LuNi2Ge2 (space group I4/mmm) / TASK (remark: not checked against measurements) / ρ₀λ product along a (constant mean free path approximation): 12.1 ×10⁻¹⁶ Ω m² / c-axis ρ₀λ figure of merit in the constant-mean-free-path approximation: 8.80 ×10⁻¹⁶ Ω m² / ρλ averaged over directions at constant λ: 10.8 ×10⁻¹⁶ Ω m²
BaPtSb (space group P-6m2), r2SCAN structure / HSE06 (remark: without dispersion, so weakly bound layers or chains may lie too far apart) / ρ₀λ product along a (constant mean free path approximation): 13.6 ×10⁻¹⁶ Ω m² / c-axis ρ₀λ figure of merit in the constant-mean-free-path approximation: 72.1 ×10⁻¹⁶ Ω m² / resistivity times electron mean free path (same λ for all states, from the directional mean of the conductivity): 18.7 ×10⁻¹⁶ Ω m²
Laves phase Mg2Cu3Si / TASK (remark: not checked against measurements) / ρ₀λ product along a (constant mean free path approximation): 21.2 ×10⁻¹⁶ Ω m² / c-axis ρ₀λ figure of merit in the constant-mean-free-path approximation: 9.32 ×10⁻¹⁶ Ω m² / ρλ averaged over directions at constant λ: 14.9 ×10⁻¹⁶ Ω m²
B20-type rhodium germanide, at the r2SCAN equilibrium geometry / PBEsol / ρ₀λ figure of merit in the constant-mean-free-path approximation: 59.2 ×10⁻¹⁶ Ω m²
ScRh6P4 (space group P-6), at the r2SCAN equilibrium geometry / LAK / ρ₀λ product along a (constant mean free path approximation): 63.5 ×10⁻¹⁶ Ω m² / c-axis ρ₀λ figure of merit in the constant-mean-free-path approximation: 16.1 ×10⁻¹⁶ Ω m² / resistivity times electron mean free path (same λ for all states, from the directional mean of the conductivity): 32.1 ×10⁻¹⁶ Ω m²
Y2ReC2 (space group Pnma), after r2SCAN structural relaxation, unit cell with b < a < c / LAK / ρ₀λ product along a (constant mean free path approximation): 20.0 ×10⁻¹⁶ Ω m² / b-axis ρ₀λ figure of merit in the constant-mean-free-path approximation: 27.5 ×10⁻¹⁶ Ω m² / c-axis ρ₀λ figure of merit in the constant-mean-free-path approximation: 33.5 ×10⁻¹⁶ Ω m² / resistivity times electron mean free path (same λ for all states, from the directional mean of the conductivity): 25.8 ×10⁻¹⁶ Ω m²
L11 PtCu / TASK (remark: not checked against measurements) / ρ₀λ product along a (constant mean free path approximation): 6.69 ×10⁻¹⁶ Ω m² / c-axis ρ₀λ figure of merit in the constant-mean-free-path approximation: 15.9 ×10⁻¹⁶ Ω m² / ρλ averaged over directions at constant λ: 8.29 ×10⁻¹⁶ Ω m²
ThCr2Si2-type YIr2Si2 / LAK (remark: not checked against measurements) / ρ₀λ product along a (constant mean free path approximation): 21.5 ×10⁻¹⁶ Ω m² / c-axis ρ₀λ figure of merit in the constant-mean-free-path approximation: 12.3 ×10⁻¹⁶ Ω m² / ρλ averaged over directions at constant λ: 17.2 ×10⁻¹⁶ Ω m²
hcp rhenium (space group P6_3/mmc) / r2SCAN (remark: not checked against measurements; the lattice has imaginary phonons at 295 K in one or more functionals) / ρ₀λ product along a (constant mean free path approximation): 7.23 ×10⁻¹⁶ Ω m² / c-axis ρ₀λ figure of merit in the constant-mean-free-path approximation: 4.54 ×10⁻¹⁶ Ω m² / ρλ averaged over directions at constant λ: 6.04 ×10⁻¹⁶ Ω m²
NaSn2As2 (space group R-3m), at the r2SCAN equilibrium geometry / r2SCAN+SOC (remark: without dispersion, so weakly bound layers or chains may lie too far apart) / ρ₀λ product along a (constant mean free path approximation): 29.6 ×10⁻¹⁶ Ω m² / c-axis ρ₀λ figure of merit in the constant-mean-free-path approximation: 60.3 ×10⁻¹⁶ Ω m² / resistivity times electron mean free path (same λ for all states, from the directional mean of the conductivity): 35.6 ×10⁻¹⁶ Ω m²
CaMo6S8 (space group R-3), r2SCAN structure / HSE06 / ρ₀λ product along a (constant mean free path approximation): 46.6 ×10⁻¹⁶ Ω m² / c-axis ρ₀λ figure of merit in the constant-mean-free-path approximation: 36.2 ×10⁻¹⁶ Ω m² / resistivity times electron mean free path (same λ for all states, from the directional mean of the conductivity): 42.6 ×10⁻¹⁶ Ω m²
Ca3Pb (space group Pm-3m), at the r2SCAN equilibrium geometry / r2SCAN+SOC (remark: its Fermi surface is small, so slight doping could change this greatly; it has a gap, or nearly one, in some functional, so may be no metal; the lattice has imaginary phonons at 295 K in one or more functionals) / ρ₀λ figure of merit in the constant-mean-free-path approximation: 175 ×10⁻¹⁶ Ω m²
CsHg (space group P-1), r2SCAN structure, axes a < b < c / HSE06 / resistivity times electron mean free path (same λ for all states, from the directional mean of the conductivity): 48.5 ×10⁻¹⁶ Ω m²
Y2CuGe6 (space group Amm2), after r2SCAN structural relaxation, unit cell with b < a < c / HSE06 / ρ₀λ product along a (constant mean free path approximation): 22.1 ×10⁻¹⁶ Ω m² / b-axis ρ₀λ figure of merit in the constant-mean-free-path approximation: 20.7 ×10⁻¹⁶ Ω m² / c-axis ρ₀λ figure of merit in the constant-mean-free-path approximation: 38.5 ×10⁻¹⁶ Ω m² / resistivity times electron mean free path (same λ for all states, from the directional mean of the conductivity): 25.1 ×10⁻¹⁶ Ω m²
orthorhombic Ni3Sn2, after r2SCAN structural relaxation, unit cell with b < a < c / LAK / ρ₀λ product along a (constant mean free path approximation): 10.3 ×10⁻¹⁶ Ω m² / b-axis ρ₀λ figure of merit in the constant-mean-free-path approximation: 16.8 ×10⁻¹⁶ Ω m² / c-axis ρ₀λ figure of merit in the constant-mean-free-path approximation: 20.2 ×10⁻¹⁶ Ω m² / resistivity times electron mean free path (same λ for all states, from the directional mean of the conductivity): 14.6 ×10⁻¹⁶ Ω m²
LaCoGe3 (space group I4mm), r2SCAN structure / r2SCAN / ρ₀λ product along a (constant mean free path approximation): 23.0 ×10⁻¹⁶ Ω m² / c-axis ρ₀λ figure of merit in the constant-mean-free-path approximation: 17.6 ×10⁻¹⁶ Ω m² / resistivity times electron mean free path (same λ for all states, from the directional mean of the conductivity): 20.9 ×10⁻¹⁶ Ω m²